First-principles data

compound	case	functional	remark	result
NH₂/NH-terminated amorphous Si₃N₄ (4.3 NH₂/nm², 4.3 NH/nm²)	reaction RuCpEt(CO)2 → Ru(C5H5)Et(CO)* + CO (RuCpEt(CO)2 = dicarbonyl(cyclopentadienyl)(ethyl)ruthenium) at a full inhibitor layer of acetic acid (bound by AcOH + NH2* → C2H3O2* + NH3; 4.3 per nm²), 10 Pa gas pressure, 1.16 nm² cell	transition-state theory on HSE06-D3(BJ)//r2SCAN+rVV10	not checked against measurements; a higher saddle may lie on the way; its edge-sharing tetrahedra may be unusually reactive; no saddle was found; one patch of a glass that a learned potential made; the products lie above the transition state; the slab has a lower form; with estimated vibrations	log10 of the net rate per site in s⁻¹, ignoring competing reactions (150 °C) -29.4; log10 of the net rate per site in s⁻¹, ignoring competing reactions (250 °C) -24.2; log10 of the net rate per site in s⁻¹, ignoring competing reactions (350 °C) -20.7
clean (111) facet of Cu	reaction [C5H9O2]* + HfCl4 → Cl* + [C5H9O2]HfCl3* at a full inhibitor layer of pivalic acid (bound by tBuCOOH → C5H9O2* + ½ H2; 3.4 per nm²), 10 Pa gas pressure, 1.48 nm² cell	transition-state theory on r2SCAN+rVV10	not checked against measurements; a chelated product may be lower; a product has no bond to the surface, and might desorb; from a constrained structure, not a true saddle; the product can fall back, so it assumes a further step that takes 1 s; the top may be a constrained point on the way into the layer; with estimated vibrations	log10 of the net rate per site in s⁻¹, ignoring competing reactions (150 °C) -3.4; log10 of the net rate per site in s⁻¹, ignoring competing reactions (250 °C) -5.1; log10 of the net rate per site in s⁻¹, ignoring competing reactions (350 °C) -6.2
a-SiO₂ with an OH site density of 4.1 sites/nm²	reaction [C2H2N3]* + Mo(CO)6 → [C2H2N3]Mo(CO)5* + CO at a full inhibitor layer of 1,2,4-triazole (bound by triazole + OH* → C2H2N3* + H2O; 3.4 per nm²), less one molecule per cell,, 10 Pa gas pressure, 1.45 nm² cell	transition-state theory on rev-vdW-DF2//r2SCAN+rVV10	not checked against measurements; from a constrained structure, not a true saddle; one patch of a glass that a learned potential made; the slab has a lower form; with estimated vibrations	log10 of the net rate per site in s⁻¹, ignoring competing reactions (150 °C) -10.4; log10 of the net rate per site in s⁻¹, ignoring competing reactions (250 °C) -8.5; log10 of the net rate per site in s⁻¹, ignoring competing reactions (350 °C) -7.2
bare W(110)	reaction [C4H7O]* + Hf(NMe2)4 → NMe2* + [C4H7O]Hf(NMe2)3* (Hf(NMe2)4 = tetrakis(dimethylamido)hafnium) at a full inhibitor layer of butanal (bound by butanal → C4H7O* + ½ H2; 4.0 per nm²), 1.48 nm² cell, gas at 10 Pa	transition-state theory on optB88-vdW//r2SCAN+rVV10	not checked against measurements; from a constrained structure, not a true saddle; the final products' energy is unknown; with estimated vibrations	log10 of the net rate per site in s⁻¹, ignoring competing reactions (150 °C) -44.9; log10 of the net rate per site in s⁻¹, ignoring competing reactions (250 °C) -37.6; log10 of the net rate per site in s⁻¹, ignoring competing reactions (350 °C) -32.6
a-HfO₂ with an OH site density of 6.7 sites/nm²	reaction Hf(NMe2)4 → HfC8H24N4(H)* (in which the surface's O-H bond parts, with what it took from the surface in brackets; Hf(NMe2)4 = tetrakis(dimethylamido)hafnium) at a full inhibitor layer of 3-hexyne (bound by hexyne + H* → C6H11*; 2.5 per nm²), less one molecule per cell,, 10 Pa gas pressure, 1.19 nm² cell	transition-state theory on optB88-vdW//r2SCAN+rVV10	not checked against measurements; an unconfirmed saddle; one patch of a glass that a learned potential made; the product can fall back, so it assumes a further step that takes 1 s; with estimated vibrations	log10 of the net rate per site in s⁻¹, ignoring competing reactions (150 °C) -1.3; log10 of the net rate per site in s⁻¹, ignoring competing reactions (250 °C) -4.9; log10 of the net rate per site in s⁻¹, ignoring competing reactions (350 °C) -7.5
a-Ta₂O₅ with an OH site density of 4.7 sites/nm²	reaction C4H9S* + H2 → BuSH + H* at a full inhibitor layer of butanethiol (bound by BuSH + OH* → C4H9S* + H2O; 3.1 per nm²), 10 Pa gas pressure, 1.27 nm² cell	transition-state theory on optB88-vdW//r2SCAN+rVV10	r2SCAN+rVV10 missed its lab check on layers' densities and losses; one patch of a glass that a learned potential made; the slab has a lower form	log10 of the net rate per site in s⁻¹, ignoring competing reactions (150 °C) -12.6; log10 of the net rate per site in s⁻¹, ignoring competing reactions (250 °C) -9.4; log10 of the net rate per site in s⁻¹, ignoring competing reactions (350 °C) -7.4; log10 of the net rate per site in s⁻¹, ignoring competing reactions (450 °C) -6.0
bare Ru(0001)	reaction OctSH → C8H17S* + H* (by S-H scission; OctSH = 1-octanethiol), 1.57 nm² cell, gas at 10 Pa	transition-state theory on r2SCAN+rVV10	this method missed its lab check on sticking probabilities; an upper limit; crowded by its periodic images; no saddle was found	log10 of the net rate per site in s⁻¹, ignoring competing reactions (150 °C) 4.3; log10 of the net rate per site in s⁻¹, ignoring competing reactions (250 °C) 4.3; log10 of the net rate per site in s⁻¹, ignoring competing reactions (350 °C) 4.2; log10 of the net rate per site in s⁻¹, ignoring competing reactions (450 °C) 4.2
a-TiO₂ with an OH site density of 4.1 sites/nm²	reaction Hf(MeCp)2Me2 → Hf(MeCp)2Me* + Me* (Hf(MeCp)2Me2 = dimethylbis(methylcyclopentadienyl)hafnium), 10 Pa gas pressure, 1.46 nm² cell	transition-state theory on HSE06-D3(BJ)//r2SCAN+rVV10	r2SCAN+rVV10 missed its lab check on sticking probabilities; a lower path may exist; one patch of a glass that a learned potential made; the path runs on past a lower product; the product can fall back, so it assumes a further step that takes 1 s; the saddle may be that of another motion; with estimated vibrations	log10 of the net rate per site in s⁻¹, ignoring competing reactions (150 °C) -2.2; log10 of the net rate per site in s⁻¹, ignoring competing reactions (250 °C) -2.7; log10 of the net rate per site in s⁻¹, ignoring competing reactions (350 °C) -4.7; log10 of the net rate per site in s⁻¹, ignoring competing reactions (450 °C) -6.2
bare TiN(100)	reaction [C2H5O]* + Ru(tmm)(CO)3 → [C2H5O]Ru(tmm)(CO)2* + CO (Ru(tmm)(CO)3 = tricarbonyl(trimethylenemethane)ruthenium) at a full inhibitor layer of ethanol (bound by EtOH → C2H5O* + ½ H2; 6.7 per nm²), 1.78 nm² cell, gas at 10 Pa	transition-state theory on r2SCAN+rVV10	not checked against measurements; from a constrained structure, not a true saddle; its electronic state is in doubt; the final products' energy is unknown; with estimated vibrations	log10 of the net rate per site in s⁻¹, ignoring competing reactions (150 °C) -60.1; log10 of the net rate per site in s⁻¹, ignoring competing reactions (250 °C) -49.0; log10 of the net rate per site in s⁻¹, ignoring competing reactions (350 °C) -41.5
clean (110) facet of Mo	reaction [C4H9S]* + MoCp2H2 → H* + [C4H9S]MoH(C5H5)2 (MoCp2H2 = bis(cyclopentadienyl)dihydridomolybdenum) at a full inhibitor layer of butanethiol (bound by BuSH → C4H9S* + ½ H2; 5.9 per nm²), 10 Pa gas pressure, 1.54 nm² cell	transition-state theory on optB88-vdW//r2SCAN+rVV10	not checked against measurements; a higher saddle may lie on the way; from a constrained structure, not a true saddle; other bonds change too; the top may be a constrained point on the way into the layer; with estimated vibrations	log10 of the net rate per site in s⁻¹, ignoring competing reactions (150 °C) -59.7; log10 of the net rate per site in s⁻¹, ignoring competing reactions (250 °C) -48.5; log10 of the net rate per site in s⁻¹, ignoring competing reactions (350 °C) -40.9
hydroxylated monoclinic ZrO₂(-111) facet bearing 4.5 bridging OH groups per square nanometer	reaction Ru(tmm)(CO)3 → Ru(tmm)(CO)2* + CO (Ru(tmm)(CO)3 = tricarbonyl(trimethylenemethane)ruthenium) at a full inhibitor layer of bis(dimethylamino)dimethylsilane (bound by SiMe2(NMe2)2 + H* → SiC4H12N* + C2H7N; 2.3 per nm²), 10 Pa gas pressure, 1.33 nm² cell	transition-state theory on optB88-vdW//r2SCAN+rVV10	not checked against measurements; from a constrained structure, not a true saddle; the final products' energy is unknown; the reference layer relaxed to a lower form; with estimated vibrations	log10 of the net rate per site in s⁻¹, ignoring competing reactions (150 °C) -65.3; log10 of the net rate per site in s⁻¹, ignoring competing reactions (250 °C) -53.0; log10 of the net rate per site in s⁻¹, ignoring competing reactions (350 °C) -44.6
a-Al₂O₃ with an OH site density of 7.2 sites/nm²	reaction O-H* + AlMe2(OiPr) → O-AlMe2* + iPrOH (AlMe2(OiPr) = isopropoxodimethylaluminium) at a full inhibitor layer of (dimethylamino)trimethylsilane (bound by SiMe3(NMe2) + H* → SiC3H9* + C2H7N; 2.7 per nm²), 10 Pa gas pressure, 1.11 nm² cell	transition-state theory on rev-vdW-DF2//r2SCAN+rVV10	not checked against measurements; from a constrained structure, not a true saddle; one patch of a glass that a learned potential made; the slab has a lower form; the top may be a constrained point on the way into the layer; with estimated vibrations	log10 of the net rate per site in s⁻¹, ignoring competing reactions (150 °C) -5.7; log10 of the net rate per site in s⁻¹, ignoring competing reactions (250 °C) -5.8; log10 of the net rate per site in s⁻¹, ignoring competing reactions (350 °C) -5.8